First-principles data

* Ru5Ni2 [R-3m], (10-11) surface, 11.4 Å film: r²SCAN+SOC (remark: doubtful: it includes the strain energy of another functional's geometry) surface energy per unit area 2.65 J/m^2
* Sr2AuCu [P21/m], (100) slab, 11.5 Å thick: DFT-LDA (remark: doubtful: it includes the strain energy of another functional's geometry) surface energy per unit area 0.63 J/m^2
* NaRuPb2O6 [P21/c], (001) surface, 4.0 Å film: DFT (PBEsol) surface energy per unit area 0.70 J/m^2
* Pb4SnSTe4 [Cm], (010) slab, 4.6 Å thick: DFT-LDA (remark: doubtful: it includes the strain energy of another functional's geometry) surface energy per unit area 0.31 J/m^2
* B2PSb [R3m], (11-20) slab, 3.5 Å thick: LAK (remark: doubtful: it includes the strain energy of another functional's geometry) surface energy per unit area 0.75 J/m^2
* TaV2Ru [F-43m], (110) surface, 4.3 Å film: DFT (PBEsol) surface energy per unit area 2.80 J/m^2
* η-AuSn4 [Ccce], (010) slab, 17.6 Å thick: PET-OMAD-S (machine-learned potential) surface energy per unit area 0.41 J/m^2
* RbAuC2 [P4/mmm], (110) slab, 12.6 Å thick: DFT-LDA (remark: doubtful: it includes the strain energy of another functional's geometry) surface energy per unit area 0.27 J/m^2
* In5N2PAs2 [R3m], (11-20) slab, 7.9 Å thick: DFT-LDA (remark: doubtful: it includes the strain energy of another functional's geometry) surface energy per unit area 0.51 J/m^2
* MnRuNiAl [F-43m], (110) surface, 6.2 Å film: DFT (r2SCAN) surface energy per unit area 2.23 J/m^2
* HfZr3Pd2 [P4mm], (110) slab, 9.3 Å thick: WC (remark: doubtful: it includes the strain energy of another functional's geometry) surface energy per unit area 1.91 J/m^2
* KBaSb [P63/mmc], (11-20) surface, 8.9 Å film: WC (remark: doubtful: it includes the strain energy of another functional's geometry) surface energy per unit area 0.44 J/m^2
* Ba2Fe2OSe2F2 [I4/mmm], (100) surface, 4.1 Å film: DFT (PBEsol) surface energy per unit area 0.56 J/m^2
* La2Cu6P3 [P-62m], (10-10) slab, 18.5 Å thick: PET-OMat-S (machine-learned potential) surface energy per unit area 0.88 J/m^2
* MgZn2O3 [P-3m1], (10-10) slab, 7.8 Å thick: DFT (r2SCAN) surface energy per unit area 2.25 J/m^2
* Ti2Pt2Pd [P4/mbm], (100) surface, 7.3 Å film: EAM (force field) surface energy per unit area 1.52 J/m^2